Simulation summary

According to HISS, phosphorus on the oxygen site in m-HfO2 (oxygen site having 4 hafnium neighbours, mean distance 2.20 Å, excess of spin-up over spin-down worth 1 μB at charge +4 and 0 μB at charge +3) (remark: it has rearranged away from the named sites; one charge is never the lowest (negative U); an unsure charge correction) has a mass-weighted displacement ΔQ between charge states +4 and +3 of 2.57 amu^½ Å and a ΔR_max between charge states +4 and +3 of 0.12 Å.
At the DD-r2SCAN level, a hydrogen interstitial defect in alpha-quartz SiO2 (total spin moment of 0 μB in the +1 charge state and 1 μB in the 0 charge state) (remark: one charge is never the lowest (negative U)) shows a mass-weighted displacement ΔQ between charge states +1 and 0 of 4.27 amu^½ Å and a ΔR_max between charge states +1 and 0 of 1.56 Å.